* Mo(110) (clean surface), reaction [C2H5O]* + HfCl4 → Cl* + [C2H5O]HfCl3 at a full inhibitor layer of ethanol (bound by EtOH → C2H5O* + ½ H2; 5.9 per nm²), less one molecule per cell,, 1.54 nm² surface unit cell: r2SCAN+rVV10 (remark: the reference layer relaxed to a lower form) Bader partial charge on the reacting Mo atom in the transition-state structure -0.03 e, Bader partial charge on the reacting O atom in the transition-state structure -1.19 e, Bader partial charge on the reacting Hf atom in the transition-state structure 1.97 e, Bader partial charge on the reacting Cl atom in the transition-state structure -0.67 e
* methylated amorphous SiO2 (a model of SiOCH), with 2.8 Si-CH3 and 1.4 OH per nm², tricarbonyl(trimethylenemethane)ruthenium adsorbed on a full inhibitor layer of HCOOH (bound by HCOOH + OH* → CHO2* + H2O; 1.4 per nm²), less one molecule per cell,, 1.45 nm² cell: r2SCAN+rVV10 (remark: one patch of a glass that a learned potential made; the slab may have a lower form) shortest adsorbate–surface H–Si distance (H of the adsorbate, Si of the surface) 3.04 angstrom, height of the precursor Ru atom above the topmost heavy atom of the undisturbed layer 2.2 angstrom, sum of the Bader net atomic charges over the adsorbed molecule 0.00 e
* CH₃Cl(ads) on nitrogen-terminated ε-TaN(101̄1): detailed balance with unit sticking on optB88-vdW//rev-vdW-DF2 (remark: the same calculation in rev-vdW-DF2 missed its lab check on binding energies) lg(k_des/s⁻¹) at T = 200 °C 3.4, lg(k_des/s⁻¹) at T = 300 °C 5.5, lg(k_des/s⁻¹) at T = 400 °C 6.8
* amorphous InGaZnO4, Ga atom (bonded to 4 O; 2.99 Å from the defect) at interstitial H (charge +1; as a hydroxyl; nearest metals Ga at 2.5 Å, Zn at 2.5 Å, Zn at 2.7 Å, Ga at 2.8 Å and Ga at 3.0 Å): DFT (r2SCAN) (remark: not checked against measurements; a learned potential made the glass; includes a lasting rearrangement of the glass; without the cell's charged background, about 0.2 eV higher per unit of positive charge; with the core hole its sign may differ) initial-state Ga 1s core-level binding energy shift relative to the Ga average in the defect-free film -0.06 eV, change in the atom's initial-state Ga 1s binding energy on introducing the defect 0.16 eV
* amorphous HfO2 with 6.7 OH per nm², surface O atom (bonded to 2 H and Hf; donating an H bond to Cl, donating an H bond to O; 0.1 Å below the adsorbate-free surface's top heavy atom) beside intact adsorbed ZrCl4, coverage 0.84 per nm²: HSE06 ΔSCF on r2SCAN+rVV10 geometries (remark: its lab check passed, but had no case like this; one small patch, and a learned potential made the glass; a bond of the surface opens) O 1s XPS binding energy referred to the vacuum level of the surface before adsorption and calibrated to a single measured peak 538.22 eV, O 1s BE shift from the substrate signal 3.87 eV
* an extra F atom in amorphous Ti42Si8N50, in one cell, at the most stable site, with nearby atoms Ti 2.10, Ti 2.17, Ti 2.17, Ti 2.46 Å away: DFT (r2SCAN) (remark: a most stable site has a host atom moved to another place, and a lower one may have been missed; a learned potential made the glass) vibration frequency of the softest of the three fluorine modes in a static host 221 1/cm, frozen-host F vibrational frequency ν_2 (second of three in ascending order) 317 1/cm, ω_max of the three F vibrational modes in the frozen-host approximation 365 1/cm
* a single Mo adatom on Cu(110) under 1.5% of biaxial tension: transition-state theory on PBEsol with r2SCAN+rVV10's prefactor (remark: not checked against measurements; the adatom is metastable, as it's lower once it enters or rearranges the surface) hopping rate per path in the second easiest direction at 25 °C 7.3e-16 s⁻¹, hopping rate per path in the second easiest direction at 100 °C 2.6e-10 s⁻¹, hopping rate per path in the second easiest direction at 250 °C 0.00056 s⁻¹, hopping rate per path in the second easiest direction at 400 °C 1.8 s⁻¹
* sublimation Al2(C7H10NO)2(Me)4(s) → Al2(C7H10NO)2(Me)4(g) (C7H10NO has SMILES [O-]N=C1CC2CCC1C2), molecular crystal in the C2/c structure, primitive cell of 2 formula units: r2SCAN+rVV10//rev-vdW-DF2 (remark: the same calculation in rev-vdW-DF2 missed its lab check on differences between like compounds) electronic energy change on sublimation (no vibrational terms) 157.3 kJ mol⁻¹, enthalpy of sublimation at 298 K, estimated as the static sublimation energy minus 2RT 152.3 kJ mol⁻¹